Simulation summary

Q: What does r2SCAN+U give for Pb2InNpBr8 in P2/m?
A: The average atomic basin volume of lead from Bader analysis is 26.5 Å^3, the average atomic basin volume of indium from Bader analysis is 31.4 Å^3, the average atomic basin volume of neptunium from Bader analysis is 22.4 Å^3 and the average atomic basin volume of bromine from Bader analysis is 42.1 Å^3.

Task: estimate the r2SCAN result for BaCa4Mg in P4/mmm.
Answer: bulk resistivity times mean free path along the axis where the product is largest 61.7 ×10⁻¹⁶ Ω m² and transport spin polarization P_t 1 %

Task: estimate the r2SCAN result for LaAuZn3 in Cmcm (remark: metallic, and in good metals electrons carry most of the heat).
Answer: Pugh ratio (K/G) 4.45, speed of longitudinal sound waves 3.52 km/s, v_t 1.47 km/s, Debye sound velocity v_D 1.66 km/s, θ_Debye 182 K and κ_L,min 0.49 W m⁻¹ K⁻¹

Q: What does r2SCAN give for Rb2ThTeO6 in Fm-3m?
A: The distance to the convex hull is 0.0 meV/atom, the atomisation energy per atom is 5.02 eV/atom, the crystal density is 6.77 g/cm³ and the heat of formation with spin-orbit effects included is -2.338 eV/atom.

Task: estimate the r2SCAN result for LaAg2SnSi in I4mm.
Answer: shortest Ag–Si distance 2.59 Å, shortest Sn–Si distance 2.59 Å and shortest La–Si distance 3.37 Å

Q: What does r2SCAN give for CaB4 in P4/mbm?
A: The average atomic basin volume of calcium from Bader analysis is 12.2 Å^3 and the average atomic basin volume of boron from Bader analysis is 10.0 Å^3.

Task: estimate the r2SCAN+rVV10 shifted to the HSE06 gap result for triclinic C10H4N2S6 in P-1, no. 2.
Answer: long-wavelength limit of the optical refractive index n_∞ 2.18, optical permittivity ε_opt 4.75, n(589 nm) 2.18, Δn(λ → ∞) 0.658, birefringence (λ = 589 nm) 0.817 and direct absorption onset at α = 1 μm⁻¹ 1.10 eV

Task: estimate the r2SCAN result for tetragonal SnAlHf4 in I422, no. 97.
Answer: ω_p 3.32 eV, r.m.s. Fermi speed 3.93 ×10⁵ m/s, ρ·λ 18.5 ×10⁻¹⁶ Ω m², minimum plasma energy ħω_p 2.77 eV, largest principal value of ω_p 4.22 eV and resistivity × MFP along the best axis 11.5 ×10⁻¹⁶ Ω m²